{"formula": "V4AlSe8", "sg": "F-43m", "case": "(001) surface, 10.1 Å film", "xc": "DFT-r2SCAN", "electron affinity χ [eV]": 5.1}